DFT results

crystal  symmetry  case  functional  remark  result  measured
InGa2Al2P5  Cm  (010) surface, 7.8 Å film  MS0  -  electron affinity 4.01 eV  -
tetragonal Ga2SbS4  I4/m  (1 0 0) surface, 14.4 Å film  rMS-RPBEl  -  D(E) averaged from about 0.2 eV below to about 0.2 eV above EF 0.670 states/eV per atom  -
tetragonal TiHg  P4/mmm  -  vdW-DF-cx  -  theoretical E_gap 0.00 eV  -
rhombohedral Nb3Mo4  R-3  tantalum-on-niobium substitution (TaNb), 8.33% Ta  r2SCAN meta-GGA  -  D(E) averaged from about 0.4 eV below to about 0.4 eV above EF 0.597 states/eV per atom  -
orthorhombic In3AlAsSb3  Pmm2  cadmium-on-aluminum substitution (CdAl), 1 in 4  SevenNet-l3i5 (machine-learned potential)  -  substitutional energy 0.12 eV  -
hexagonal MgPd3Au3  P6_3/m  -  vdW-DF3-opt2  doubtful: it includes the strain energy of another functional's geometry  formation enthalpy -0.32 eV/atom  -
tetragonal CaAg2SnS4  I-42m  (1 0 0) surface, 15.3 Å film  r2SCAN+D3(BJ)-ATM  -  IP 5.88 eV  -
rock-salt CaO  -  hydrogen-on-oxygen substitution (HO), 1 in 27  DFT-LDA  doubtful: it includes the strain energy of another functional's geometry  substitutional energy 6.33 eV  -
WMo2S6  Cm  sheet, 4 layers  r2SCAN+D3(BJ)  -  cleavage energy Ecl 0.47 J m-2  -
orthorhombic V5Ga2Si  Fmmm  neutral silicon-on-gallium antisite (Si_Ga), 32-atom cell, from the pure elements  PET-OMat-S (machine-learned potential)  -  defect formation enthalpy ΔHf -1.12 eV  -
tetragonal HfPt6Ag  P4/mmm  neutral silver-on-hafnium antisite (AgHf), 32-atom cell, from the pure elements  DFT-LDA  doubtful: it includes the strain energy of another functional's geometry  defect formation enthalpy ΔHf 5.23 eV  -
B1 InAs  -  ruthenium-on-indium substitution (RuIn), 1 in 16  HSE06 hybrid DFT  doubtful: it includes the strain energy of another functional's geometry  substitutional energy 0.12 eV  -
orthorhombic Na5MoNO4  Cmcm  arsenic-on-nitrogen substitution (AsN), 1 in 4  DFT-LDA  doubtful: it includes the strain energy of another functional's geometry  substitutional energy 1.44 eV  -
L12 Ni3Sn  Pm-3m  Ca substituting for Ni, 8.33% Ca  GGA-PBEsol  -  D(E) averaged from about 0.4 eV below to about 0.4 eV above EF 0.684 states/eV per atom  -
MnNi3  R-3m  (0001) surface, 10.1 Å film  HSE06 hybrid DFT  -  theoretical E_gap 0.00 eV  bulk MnNi3 (ordered fcc, Pm-3m): band gap = 0 eV (metallic, no gap)
Fe2PtCo4Ni2  C2/m  -  BEEF-vdW  doubtful: it includes the strain energy of another functional's geometry  formation enthalpy -0.01 eV/atom  -
monoclinic ZnCdSi2As4  C2  -  PBE0  doubtful: it includes the strain energy of another functional's geometry  mixing energy relative to ZnSiAs2 and CdSiAs2 in the I-42d structure 9.976 meV per atom  -
InSiO3  P-31m  -  mBEEF  -  effective mass of electrons 0.37 m0  -
monoclinic Sc3Zn9Al2  C2/m  zirconium-on-scandium substitution (ZrSc) (12-fold site), 1 in 6  GGA-PBEsol  -  D(E) averaged from about 0.4 eV below to about 0.4 eV above EF 0.470 states/eV per atom  -
monoclinic LaLu5Nb2O14  C2/m  -  HSE06 hybrid DFT  -  avg. distance from La to its 4 NNs 2.443 angstrom; avg. distance from Lu to its 4 NNs 2.234 angstrom  -
rhombohedral Sc7Cl12  R-3  yttrium-on-scandium substitution (YSc) (6-fold site), 1 in 14  r2SCAN meta-GGA  -  substitutional energy -0.24 eV  -
hexagonal Sr2NiCuAs2  P-6m2  -  r2SCAN meta-GGA  doubtful  D(E) averaged from about 0.4 eV below to about 0.4 eV above EF 0.371 states/eV per atom  -
Pd2AuSn  P4/mmm  neutral Pd vacancy (next to 4 Au, 4 Pd and 4 Sn), 32-atom cell  optPBE-vdW  -  D(E) averaged from about 0.4 eV below to about 0.4 eV above EF 0.502 states/eV per atom  -
hexagonal BaPt3Cu2  P6/mmm  neutral hydrogen interstitial (H_i), 36-atom cell, from the pure elements  r2SCAN+SOC  doubtful: it includes the strain energy of another functional's geometry  defect formation enthalpy ΔHf 0.13 eV  -